Within r2SCAN + Landauer transport, fluorine impurity at the Σ5 (210)[001] symmetric tilt boundary in fcc copper (Cu-site substitution, solute areal density 3.5 nm⁻²) (remark: this method missed its lab check on pure metals' clean boundaries) is found to have an impurity-induced excess boundary resistance (resistance × area) of 0.423 fΩ m², a RA product of 0.565 fΩ m², a mean electron reflectivity of 39.5 % and a Landauer G/A of 0.6998 ×10¹⁵ S/m².

A surface N atom (bonded to 2 H and 2 Hf; level with the surface's top heavy atom; one of 4 alike) of aminated (001)-oriented monoclinic HfO2 with surface densities of 3.8 nm⁻² for bridging NH2 and 3.8 nm⁻² for bridging OH was studied in r2SCAN on r2SCAN+rVV10 geometries (remark: the surface is metastable, as it has a lower form), where its atoms-in-molecules (AIM) charge on N in the ground state equals -1.39 e and its Bader atomic charge q(N) in the core-hole final state, hole charge counted equals -1.31 e.

Within r2SCAN+rVV10, dichlorobis(cyclopentadienyl)hafnium adsorbed on bare TiN(100) surface (1.16 nm² supercell) is found to have a nearest-neighbor distance from the molecule's Cl to surface Ti of 2.62 Å, a maximum Hf-Cl bond strain in the molecule on adsorption of 5 % and a net Bader charge of the adsorbed molecule of -0.55 e.

Within non-spin-polarized r2SCAN+rVV10//rev-vdW-DF2 in VASP, CH3NHC(a) → CH3NC(a) + H(a) on the W(110) facet (remark: the same calculation in rev-vdW-DF2 missed its lab check; these minima needn't be the lowest) is found to have an Ea (forward, from the last local minimum before the TS) of 1.133 eV and a reverse Ea from the product-side minimum next to the TS of 1.745 eV.

A Cl atom (bonded to Si, and to Ru of the surface) of intact adsorbed SiMe3Cl on bare RuAl(110) surface (adsorption density 1.00 nm⁻²) was studied in r2SCAN ΔSCF on r2SCAN+rVV10 geometries (remark: its lab check passed, but had no case like this; at best metastable, as a reacted form is lower), where its chlorine 2p3/2 electron binding energy below the Fermi level after calibration against a single experimental peak equals 199.92 eV.

Within HSE, a nearest-neighbor Mg_Ga–V_N pair in wurtzite gallium nitride (most stable geometry for each charge state) (remark: not checked against measurements) is found to have a change in charged-state formation energy at EF = VBM, q = +2, hydrostatic ΔV/V = -1.5% of 223 meV, a change in charged-state formation energy at EF = VBM, q = +2, hydrostatic ΔV/V = +1.5% of -228 meV, a change in defect formation energy at -2% biaxial strain in the (001) plane for charge state +2, with the Fermi level at the VBM of 565 meV, a change in defect formation energy at +2% biaxial strain in the (001) plane for charge state +2, with the Fermi level at the VBM of -385 meV, a strain-induced shift in formation energy for the lowest-energy defect orientation, uniaxial stress along [100], -1% strain, q = +2, EF = E_VBM of 167 meV and a strain-induced shift in formation energy for the lowest-energy defect orientation, uniaxial stress along [100], +1% strain, q = +2, EF = E_VBM of -54 meV.

the formation of Al(N(CH3)2)2* and acac* from (acac)Al(N(CH3)2)2* on Al3Sc(111) terminated by both Al and Sc atoms (acac: acetylacetonate) was studied in RPBE//rev-vdW-DF2 (remark: DFT didn't follow the whole path; the reactant is unbound in this method, so this means little), where its intrinsic activation energy of the surface step, from the adsorbed reactant equals 0.66 eV.

Within r2SCAN-D4//PBE0-D3(BJ), the gas-phase reaction Zn(NEt2)2 + H2O → Zn(NEt2)(OH) + HNEt2 (remark: not checked against measurements; the saddle lies below the separated products; the reactants first form a complex; the barrier from the reactants' complex may be much higher) is found to have a one-step enthalpic barrier at 298 K, measured from the isolated reactants of -31.3 kJ mol⁻¹.

AlN (P63mc) (wurtzite structure, in shear on (10-11) along [-12-10], other stresses relaxed) was studied in r²SCAN, where its true stress in shear at 1.4% strain equals 1.86 GPa, its true stress in shear at 3.5% strain equals 4.63 GPa, its true stress in shear at 7% strain equals 9.05 GPa, its true stress in shear at 10.5% strain equals 13.1 GPa, its true stress in shear at 14% strain equals 16.7 GPa and its true stress in shear at 17.5% strain equals 19.7 GPa.

Within transition-state theory on r2SCAN+rVV10, the reaction Ru(cymene)(chd) → Ru(cymene)* + chd (Ru(cymene)(chd) = (1,3-cyclohexadiene)(p-cymene)ruthenium) on SiOCH model surface of methylated a-SiO2 (2.8 Si-CH3/nm², 1.4 OH/nm²) (surface cell area 1.45 nm², p = 10 Pa) (remark: this method missed its lab check on sticking probabilities; a higher saddle may lie on the way; a lower path may exist; an upper limit; one patch of a glass that a learned potential made; the slab may have a lower form; with estimated vibrations) is found to have a log10 of the net rate per site in s⁻¹ at 150 °C, ignoring competing reactions of -37.4, a log10 of the net rate per site in s⁻¹ at 250 °C, ignoring competing reactions of -30.9, a log10 of the net rate per site in s⁻¹ at 350 °C, ignoring competing reactions of -26.4 and a log10 of the net rate per site in s⁻¹ at 450 °C, ignoring competing reactions of -23.2.

monoclinic ZrO2 (P21/c) (fully relaxed cell) was studied in HSE, where its mean static dielectric constant at fixed strain equals 19.2, its lowest principal clamped static permittivity ε^S equals 16.2, its intermediate principal static dielectric constant (strain-clamped) equals 19.9 and its highest principal component of the static clamped-strain permittivity equals 21.6.

Within GGA-PBEsol, Re_Ti in C54 titanium disilicide (remark: not checked against measurements) is found to have a lowest eigenvalue of the elastic dipole tensor (positive for lattice expansion) of -5.2 eV, an intermediate principal elastic dipole component (sign convention: positive = expansive) of -5.1 eV and an elastic dipole tensor, max. principal value (> 0 for expansion) of -4.4 eV.

NiAs-type platinum monobismuthide (r2SCAN-optimized geometry) was studied in r2SCAN+SOC + Boltzmann transport with a constant mean free path (remark: the same calculation in r2SCAN missed its lab check), where its 295 K Hall concentration (unsigned, from the mean Hall coefficient) equals 4.62 ×10²² cm⁻³ and its 295 K Hall mobility per nm of MFP equals 1.24 cm²/Vs.

magnesium- and germanium-codoped wurtzite GaN, with 12.5% and 12.5% of cation sites occupied, respectively (0 GPa, Ga36Mg6Ge6N48 quasirandom supercell, single configuration) was studied in HSE (remark: the same calculation in r2SCAN+rVV10 missed its lab check), where its high-frequency dielectric constant perpendicular to the c axis equals 5.02 and its ε∞ (E ∥ c) equals 5.17.

the gas-phase dissociative electron attachment e⁻ + CHFBrI → CHBrI + F⁻ was studied in PBE0-D3(BJ)//ωB97X-D3(BJ) (remark: not checked against measurements), where its 0 K thermochemical threshold energy equals 1.18 eV.

An H atom (of a hydroxyl; nearest O at 1.009 and 1.64 Å; its O has Zn at 2.08 Å (which has 4 O), In at 2.17 Å (5 O), In at 2.31 Å (5 O)) at interstitial H (charge +1; as a hydroxyl; nearest metals Zn at 2.4 Å, In at 2.5 Å, In at 2.6 Å, In at 2.7 Å and In at 2.7 Å) in amorphous In-Ga-Zn-O (In:Ga:Zn = 4:1:1) was studied in HSE06 on r2SCAN geometries (remark: such values missed their lab check, which had only other elements; a learned potential made the glass), where its ²H NMR quadrupolar coupling parameter C_Q equals 0.172 MHz and its quadrupolar asymmetry equals 0.05.

Within rev-vdW-DF2 on r2SCAN+rVV10 geometries, Al single atom on pristine 1T-phase TiS2 monolayer, free-standing (remark: not checked against measurements; assumes that the spin changes freely) is found to have a barrier to cross the sheet from its landing position of 2.03 eV and a through-sheet diffusion barrier from the deepest site of 2.00 eV.

An O vacancy (charge +1; the missing O was bonded to 3 In; nearest metals In at 2.0 Å, In at 2.1 Å, In at 2.9 Å, In at 3.2 Å and In at 3.7 Å) in non-crystalline In-Zn oxide of metal composition In:Zn = 2:1 was studied in r²SCAN (remark: not checked against measurements; a learned potential made the glass; it may ionize in a larger cell; this form is never the stable one in HSE06), where its standard deviation of the complete electron paramagnetic resonance line shape from hyperfine coupling to indium, gallium and hydrogen nuclei equals 383.8 mT, its standard deviation of the full EPR spectrum due to In, Ga and H hyperfine splittings excluding the largest-contributing nucleus equals 57.2 mT and its spin PR (fraction of the ~170-atom supercell) equals 0.068.

the reaction RhCl(CO)* → RhCl* + CO* on Si-terminated MnP-type RhSi(011) (axes b < a < c) was studied in harmonic transition-state theory on optB88-vdW//rev-vdW-DF2 (remark: the same calculation in rev-vdW-DF2 missed its lab check on barriers; the barrier may be far too high, as the path may not begin at the reactant's lowest pose), where its log10(kf/s⁻¹) at 200 °C equals 2.9, its log10(kf/s⁻¹) at 300 °C equals 4.6, its log10(kf/s⁻¹) at 400 °C equals 5.8 and its lg(k_rev/s⁻¹) at 300 °C, site-normalised, unit coverages equals 10.0.

Within HSE06 on r2SCAN geometries, an O atom (bonded to 2 Ga and 1 Zn; 3.39 Å from the defect) at interstitial H (charge +1; as a hydroxyl; nearest metals Ga at 2.4 Å, Ga at 2.5 Å, Zn at 2.9 Å, Zn at 3.1 Å and Ga at 3.2 Å) in low-density amorphous structure of InGaZnO4 at 5.24 grams per cubic centimetre (remark: such values missed their lab check; a learned potential made the glass) is found to have a ¹⁷O NMR quadrupolar coupling parameter C_Q of 4.44 MHz.

the C + Nb system (two neutral atoms in free space) (lowest state found, head-on (180° c.m. scattering), c.m. energies) was studied in scalar-relativistic r2SCAN (remark: not checked against measurements), where its r_min at 1 eV equals 1.303 Å, its r_min at 3 eV equals 1.261 Å, its r_min at 10 eV equals 1.161 Å, its r_min at 30 eV equals 1.014 Å, its r_min at 100 eV equals 0.809 Å and its r_min at 300 eV equals 0.605 Å.

freestanding 2H-MoS2 (monolayer, 4% biaxial tensile strain) with one Mo interstitial inside the sheet was studied in rev-vdW-DF2 (remark: not checked against measurements), where its binding energy of the free neutral atom to the sheet (positive if bound) equals 3.93 eV.

Within r²SCAN, H interstitial in an amorphous Ga-Zn mixed oxide (Ga:Zn = 1:1 by moles of metal) (charge state q = +1, hydroxyl with r(O–Ga) = 1.89 Å, r(O–Zn) = 2.01, 2.25 Å and r(H···O) = 1.61 Å to the next O) (remark: a learned potential made the glass; this method's wavenumbers just missed their lab check) is found to have a harmonic wavenumber of the O–H stretching mode of 2834 cm-1, an O–H bond distance of 1.011 Å and a net Bader charge of H of 0.63 e.

Within B2GP-PLYP-D3(BJ)//ωB97X-D3(BJ), bond scission in a free ZrF(OH)2 molecule to form ZrF(OH) and OH (remark: not checked against measurements; a ground state's spin is unsure) is found to have a bond dissociation energy at 0 K of 5.77 eV.